Calculated properties

At the r2SCAN+U level, Zn3CoFe8O16 [R3m] shows a site magnetic moment (max.) of 4.00 μB, a Js of 0.00 T and a FM stabilisation energy against the most favourable competing order of -74 meV per magnetic atom.